Computed values

Crystal  Space group  Case  experiment  Theory  Result
2H-WTe2  P63/mmc  -  -  HLE17  absorption edge at α = 10 μm⁻¹ 1.268 eV; power reflection coefficient at 589 nm 44.40 %; refractive index at 589 nm 4.347; imaginary part of the refractive index at 589 nm 1.638; refractive index at 193 nm 1.468; imaginary part of the refractive index at 193 nm 1.739
cubic BaSrAgSb  F-43m, #216  on the lattice of BaSrAgBi  -  GGA-PBEsol  absorption edge at α = 10 μm⁻¹ 0.568 eV; power reflection coefficient at 589 nm 44.51 %; refractive index at 589 nm 4.215; imaginary part of the refractive index at 589 nm 1.786; refractive index at 193 nm 0.852; imaginary part of the refractive index at 193 nm 1.485
orthorhombic BaBiCuTe3  Cmcm, #63  -  -  GGA-PBEsol  absorption edge at α = 10 μm⁻¹ 1.407 eV; power reflection coefficient at 589 nm 50.30 %; refractive index at 589 nm 5.149; imaginary part of the refractive index at 589 nm 1.905; refractive index at 193 nm 1.138; imaginary part of the refractive index at 193 nm 1.909
monoclinic Ge2PN3  P21, #4  -  -  evGW0@r²SCAN  absorption edge at α = 10 μm⁻¹ 2.725 eV; power reflection coefficient at 589 nm 27.65 %; refractive index at 589 nm 3.218; imaginary part of the refractive index at 589 nm 0.000; refractive index at 193 nm 2.458; imaginary part of the refractive index at 193 nm 1.762
monoclinic InAl2GaAs2Bi2  Cm, #8  on the lattice of InAl2GaAs2Sb2  -  r²SCAN  absorption edge at α = 10 μm⁻¹ 1.873 eV; power reflection coefficient at 589 nm 40.03 %; refractive index at 589 nm 4.285; imaginary part of the refractive index at 589 nm 0.808; refractive index at 193 nm 1.097; imaginary part of the refractive index at 193 nm 2.440
tetragonal TiGeO4  I-4, #82  -  -  r²SCAN  absorption edge at α = 10 μm⁻¹ 4.999 eV; power reflection coefficient at 589 nm 6.683 %; refractive index at 589 nm 1.697; imaginary part of the refractive index at 589 nm 0.000; refractive index at 193 nm 2.181; imaginary part of the refractive index at 193 nm 0.745
orthorhombic AlBiTe  Pnma, #62  -  -  r²SCAN  absorption edge at α = 10 μm⁻¹ 1.991 eV; power reflection coefficient at 589 nm 39.44 %; refractive index at 589 nm 4.276; imaginary part of the refractive index at 589 nm 0.640; refractive index at 193 nm 1.098; imaginary part of the refractive index at 193 nm 2.147
monoclinic Na2ScBiSe2S2  P2/m, #10  -  -  r²SCAN  absorption edge at α = 10 μm⁻¹ 2.648 eV; power reflection coefficient at 589 nm 27.42 %; refractive index at 589 nm 3.198; imaginary part of the refractive index at 589 nm 0.001; refractive index at 193 nm 0.839; imaginary part of the refractive index at 193 nm 1.651
rhombohedral Ga3Al2P4Sb  R3m, #160  -2.25% biaxial strain in the (11-20) plane  -  TASK  absorption edge at α = 10 μm⁻¹ 3.150 eV; power reflection coefficient at 589 nm 26.07 %; refractive index at 589 nm 3.086; imaginary part of the refractive index at 589 nm 0.018; refractive index at 193 nm 2.055; imaginary part of the refractive index at 193 nm 2.914
rhombohedral Rb2Au6SnSi  R3m, #160  -  -  TASK  absorption edge at α = 10 μm⁻¹ 0.981 eV; power reflection coefficient at 589 nm 43.96 %; refractive index at 589 nm 2.709; imaginary part of the refractive index at 589 nm 2.362; refractive index at 193 nm 1.138; imaginary part of the refractive index at 193 nm 1.493
rhombohedral KNaLiCu3P2  R3m, #160  -  -  HSE  absorption edge at α = 10 μm⁻¹ 1.825 eV; refractive index at 589 nm 4.220; refractive index at 193 nm 1.610; imaginary part of the refractive index at 193 nm 1.566
rhombohedral LiClF6  R-3, #148  -  -  HSE  absorption edge at α = 10 μm⁻¹ 4.439 eV; power reflection coefficient at 589 nm 7.034 %; refractive index at 589 nm 1.722; imaginary part of the refractive index at 589 nm 0.000; refractive index at 193 nm 1.384; imaginary part of the refractive index at 193 nm 0.000
NiAs-type BaO  P63/mmc  -1.6% biaxial strain in the (11-20) plane  unstrained BaO (rock-salt, Fm-3m): refractive index 1.98 (at 589 nm)  evGW0@r²SCAN  absorption edge at α = 10 μm⁻¹ 5.082 eV; power reflection coefficient at 589 nm 11.57 %; refractive index at 589 nm 2.031; imaginary part of the refractive index at 589 nm 0.000; refractive index at 193 nm 2.437; imaginary part of the refractive index at 193 nm 0.902
orthorhombic carbon diselenide  Cmce, #64  -  -  DFT-LDA  absorption edge at α = 10 μm⁻¹ 2.225 eV; power reflection coefficient at 589 nm 32.97 %; refractive index at 589 nm 3.692; imaginary part of the refractive index at 589 nm 0.135; refractive index at 193 nm 1.524; imaginary part of the refractive index at 193 nm 0.353
rhombohedral Hf3TiSe8  R-3m, #166  on the lattice of Hf3ZrSe8  -  BEEF-vdW  absorption edge at α = 10 μm⁻¹ 1.261 eV; power reflection coefficient at 589 nm 36.48 %; refractive index at 589 nm 2.740; imaginary part of the refractive index at 589 nm 1.807; refractive index at 193 nm 1.853; imaginary part of the refractive index at 193 nm 1.769
MnSe  P-3m1  -2% biaxial strain in the (0001) plane  unstrained MnSe (Fm-3m): refractive index 2.83 (long-wavelength limit, n infinity)  rev-vdW-DF2  absorption edge at α = 10 μm⁻¹ 1.204 eV; power reflection coefficient at 589 nm 34.21 %; refractive index at 589 nm 3.314; imaginary part of the refractive index at 589 nm 1.240; refractive index at 193 nm 1.724; imaginary part of the refractive index at 193 nm 1.517
rhombohedral AgBiSe2  R-3m  at 6 GPa  -  MN12-L  absorption edge at α = 10 μm⁻¹ 1.619 eV; power reflection coefficient at 589 nm 57.31 %; refractive index at 589 nm 6.492; imaginary part of the refractive index at 589 nm 2.168; refractive index at 193 nm 1.123; imaginary part of the refractive index at 193 nm 1.618
hexagonal MgCdZnSe3  P63mc, #186  -  -  r²SCAN  absorption edge at α = 10 μm⁻¹ 3.183 eV; power reflection coefficient at 589 nm 19.60 %; refractive index at 589 nm 2.576; imaginary part of the refractive index at 589 nm 0.165; refractive index at 193 nm 2.382; imaginary part of the refractive index at 193 nm 1.611
trigonal CsInBiH  P3m1, #156  +2% biaxial strain in the (0001) plane, other dimensions held  -  r²SCAN  absorption edge at α = 10 μm⁻¹ 1.490 eV; power reflection coefficient at 589 nm 32.18 %; refractive index at 589 nm 3.375; imaginary part of the refractive index at 589 nm 0.874; refractive index at 193 nm 0.726; imaginary part of the refractive index at 193 nm 1.629
La3FeO6  Cmc21  -  -  r²SCAN  absorption edge at α = 10 μm⁻¹ 3.576 eV; power reflection coefficient at 589 nm 13.80 %; refractive index at 589 nm 2.182; imaginary part of the refractive index at 589 nm 0.000; refractive index at 193 nm 2.349; imaginary part of the refractive index at 193 nm 0.995
rhombohedral PtN2O2  R-3m, #166  +2.4% uniaxial strain along [1-100]  -  r²SCAN+D3(BJ)  absorption edge at α = 10 μm⁻¹ 2.469 eV; power reflection coefficient at 589 nm 21.66 %; refractive index at 589 nm 2.741; imaginary part of the refractive index at 589 nm 0.002; refractive index at 193 nm 1.551; imaginary part of the refractive index at 193 nm 1.129
chalcopyrite CuBSe2  I-42d, #122  +1% biaxial strain in the (100) plane  -  TASK  absorption edge at α = 10 μm⁻¹ 3.015 eV; power reflection coefficient at 589 nm 25.47 %; refractive index at 589 nm 3.038; imaginary part of the refractive index at 589 nm 0.000; refractive index at 193 nm 2.579; imaginary part of the refractive index at 193 nm 1.428
chalcopyrite copper gallium selenide  -  -0.8% biaxial strain in the (110) plane  unstrained CuGaSe2 (I-42d): refractive index 2.97 (single crystal, at 810 nm)  r²SCAN  absorption edge at α = 10 μm⁻¹ 1.890 eV; power reflection coefficient at 589 nm 34.67 %; refractive index at 589 nm 3.594; imaginary part of the refractive index at 589 nm 0.949; refractive index at 193 nm 2.071; imaginary part of the refractive index at 193 nm 2.016
Na2Li2TiS2O2  C2/m  at 12 GPa  -  HSE  absorption edge at α = 10 μm⁻¹ 2.497 eV; power reflection coefficient at 589 nm 22.78 %; refractive index at 589 nm 2.804; imaginary part of the refractive index at 589 nm 0.232; refractive index at 193 nm 1.914; imaginary part of the refractive index at 193 nm 1.004